r2SCAN+SOC predicts that the Ti-In compound Ti2In5 (P4/mbm, tetragonal) has a DOS within ~0.4 eV of EF of 0.620 states/eV per atom.
DFT-HSE06 gives the Fe-Co-Ni compound Fe2Co2Ni (R3m, rhombohedral) a DOS within ~0.2 eV of EF of 0.481 states/eV per atom, a spin polarisation of the electronic states near the Fermi level of -58.26 % and a largest local magnetic moment (spin contribution) of 3.176 μB.
DFT-PBEsol predicts that MgZrTiO5 (C2/m) (remark: without LO-TO splitting) has a highest Γ-point phonon frequency of 752 cm^-1.
r2SCAN+rVV10 gives the (100) surface of La2TaN3O (Immm) (5.9 Å film) an ionisation energy of 2.86 eV.
r2SCAN+SOC predicts that Ti13Mo13Si2C24 (R3) (close pair) (remark: doubtful: the cells may differ in a second way, such as a distortion that only some of them made, so their differences needn't come from the stated change) has a DOS within ~0.4 eV of EF of 0.116 states/eV per atom.
DFT-PBEsol gives a neutral Ti monovacancy (VTi) (site 1 of 2) in hafnium niobium titanium carbide (HfNb2Ti3C6) (C2/m, monoclinic) (36-atom host supercell, chemical potentials taken from the elemental phases) a ΔEf of 7.83 eV.
DFT-r2SCAN gives a neutral Co monovacancy (VCo) (14-fold site) in Fe-Co-Ni compound Fe4Co3Ni (Pmmm, orthorhombic) (32 atoms per supercell) (remark: doubtful: the result may have an error that comes from the set-up or the analysis) a mean radial displacement of the defect's first coordination shell (positive outward) of -0.032 angstrom.
HSE12 predicts that a (110) surface slab of Sc-Pd-Cu compound Sc2PdCu2 (slab thickness of about 12 Å, indexed in the ordered cell, Cu atoms nearest the surface replaced with Au) has a theoretical energy band gap of 0.00 eV.